{"compound": "BaCl8HgSn2", "space_group": "P-1", "method": "r2SCAN+rVV10", "magnitude of CQ(Hg) [MHz]": 482, "highest Hg NQR frequency [MHz]": 242}
{"compound": "CoCuLa2O6", "space_group": "P21/c", "method": "r2SCAN+U", "magnitude of CQ(Cu) [MHz]": 6.87, "highest Cu NQR frequency [MHz]": 3.48, "main component Vzz of the EFG tensor at Co [×10²¹ V/m²]": 19.7, "ηQ(Co)": 0.32, "magnitude of CQ(Co) [MHz]": 200, "highest Co NQR frequency [MHz]": 42.5}